DFT (PBEsol) gives rubidium incorporated on the barium sublattice in rock-salt barium polonide (on 1 of 16 sublattice sites) a substitution energy of 2.5 eV.

rVV10 gives Co substituting for As (site 1 of 2) in monoclinic As2Se3 in P21/c (1 in 16) a substitution energy of 1.0 eV.

rVV10 gives Pd substituting for Ga in hexagonal GaTe in P63/mmc (1 in 16) a substitution energy of 0.9 eV.

SG4 gives phosphorus incorporated on the selenium sublattice (site 1 of 2) in Pb3SSe2 in P-1 (on 1 of 8 sublattice sites) (remark: doubtful) a substitution energy of 1.5 eV.

HSE06 hybrid DFT predicts that gold incorporated on the rhodium sublattice (next to 2 Al and 10 Rh) in Rh7Al in Fm-3m (on 1 of 28 sublattice sites) (remark: doubtful) has a substitution energy of 0.8 eV.

HSE06 hybrid DFT predicts that phosphorus incorporated on the nitrogen sublattice (next to 3 Mg, 1 Ti and 2 Zr) in Mg2ZrTiN4 in P2/m (on 1 of 16 sublattice sites) has a substitution energy of 3.4 eV.

HSE06 hybrid DFT predicts that titanium incorporated on the scandium sublattice in Sc2Mn2O7 in Fd-3m (on 1 of 8 sublattice sites) (remark: doubtful: it includes the strain energy of another functional's geometry) has a substitution energy of 1.9 eV.

PET-MAD-S 1.6 (machine-learned potential) predicts that lead incorporated on the gallium sublattice in La2Ag3GaAl4 in P-4m2 (on 1 of 4 sublattice sites) has a substitution energy of 0.7 eV.

BEEF-vdW gives In substituting for Bi in a sheet of Pd5BiSe2 (1 in 4) (remark: doubtful: it includes the strain energy of another functional's geometry) a substitution energy of -1.0 eV.

r2SCAN meta-GGA gives aluminum incorporated on the copper sublattice in L12 Au3Cu (on 1 of 8 sublattice sites) a substitution energy of -0.7 eV.

MS1 gives antimony incorporated on the selenium sublattice in MgAl2Se4 in I-42m (on 1 of 20 sublattice sites) (remark: doubtful: it includes the strain energy of another functional's geometry) a substitution energy of 2.6 eV.

HSE06 hybrid DFT gives fluorine incorporated on the oxygen sublattice (4-fold site) in KLaTi2O6 in C2/m (on 1 of 18 sublattice sites) a substitution energy of 0.4 eV.

r2SCAN+D3(BJ) predicts that bismuth incorporated on the selenium sublattice in MgAgSe2O6 in C2/m (on 1 of 6 sublattice sites) has a substitution energy of 1.0 eV.

BEEF-vdW predicts that Bi substituting for Pb (site 1 of 4) in Pb7Se5Te2 in C2/m (1 in 21) (remark: doubtful: it includes the strain energy of another functional's geometry) has a substitution energy of 1.1 eV.

TM predicts that sodium incorporated on the molybdenum sublattice in β-molybdenum diboride (on 1 of 8 sublattice sites) (remark: doubtful: it includes the strain energy of another functional's geometry) has a substitution energy of 3.8 eV.

AM05 gives germanium incorporated on the antimony sublattice in BaSrAgSb in F-43m (on 1 of 8 sublattice sites) (remark: doubtful: it includes the strain energy of another functional's geometry) a substitution energy of 1.2 eV.